Simulation summary

| compound | symmetry | theory | remark | N(E) within ~0.4 eV of E_F [states/eV per atom] | near-E_F spin polarization [%] | maximum spin magnetic moment on a single atom [Bohr magnetons] |
|---|---|---|---|---|---|---|
| trigonal Ta3Mn8Cd | P3m1 | DFT (r2SCAN) | doubtful | 0.896 | 23.67 | 2.413 |